DFT results

According to B1WC, CdZnO2 (space group P-4m2) has a theoretical widest DOS gap near the Fermi level E_F of 1.214 eV and a theoretical E_gap (HOMO-LUMO) of 1.214 eV.
At the HSE12s level, Fe₁₀CoPd (space group C2/m) shows a density of electronic states g(E) within roughly 0.4 eV on either side of the Fermi level of 0.284 states/eV per atom, a spin polarization near the Fermi level of -18.28 %, a maximum site-projected spin moment of 3.408 Bohr magnetons and a ΔE_mix vs. Cmmm Fe₅Co and Cmmm Fe₅Pd of -34.99 meV per atom.
According to HISS, As_Se (site 1 of 5) in a sheet of ordered GaTe₀.₃₇₅Se₀.₆₂₅ (6.67% As doping) (remark: doubtful) has an IP of 6.21 eV.
According to DFT-r2SCAN, Li_Mg in MgCuIn₄ (space group I4/mcm) (1 out of 4) has an energy of substitution of -0.47 eV.
At the MACE-MPA-0 (machine-learned potential) level, Bi_S in Ag₃AsS₄ (space group I4̄2m) (1 out of 32) shows an energy of substitution of 0.75 eV.
According to DFT-r2SCAN, a (110) slab of Sc₃Ni₂Ga (space group P4/mmm) (6.7 Å thick) has a theoretical band gap E_g of 0.00 eV.
At the DFT-r2SCAN level, a (110) slab of Ba₅Ga₂Bi₅ (space group C2/m) (9.0 Å thick) (remark: doubtful) shows a work function Φ of 2.80 eV.
According to SOGGA11, cubic Laves phase TiCr₂ has a density of electronic states g(E) within roughly 0.4 eV on either side of the Fermi level of 0.671 states/eV per atom.
According to optB88-vdW, Lu_Ti (6-fold site) in Ti₃C₂Si (space group P6₃/mmc) (1 out of 24) has a density of electronic states g(E) within roughly 0.4 eV on either side of the Fermi level of 0.302 states/eV per atom.
At the DFT-r2SCAN level, V_Cs⁰ (6-fold site) in Cs₃AgF₄ (space group Immm) (32-atom supercell, elemental reference states) shows a formation energy of 4.01 eV.
According to DFT-r2SCAN, a (101̄0) slab of Rb₂LiCrI₆ (space group P3̄m1) (6.8 Å thick) has a magnetic moment of 0.30 μB per atom.
At the DFT-r2SCAN level, a (100) slab of CaPdBi (space group Pnma) (3.7 Å thick) shows a density of electronic states g(E) within roughly 0.2 eV on either side of the Fermi level of 0.582 states/eV per atom.
At the r2SCAN+SOC level, a (100) slab of Mg₂La₂Sb₂N (space group I4/mmm) (9.1 Å thick) shows a CBM depth below vacuum of 3.27 eV.
At the DFT-PBEsol level, the (100) surface of Ir3RhIn4 (space group I4/mmm) (4.6 Å film) shows a work function Φ of 4.66 eV.
At the DFT-HSE06 level, Pd_Ir in L12 TaIr₃ (1 out of 24) (remark: doubtful: it includes the strain energy of another functional's geometry) shows an energy of substitution of 0.80 eV.
According to DFT-r2SCAN, a (010) slab of Ag₂HgGeS₃Te (space group Cm) (8.0 Å thick) has an IP of 6.07 eV.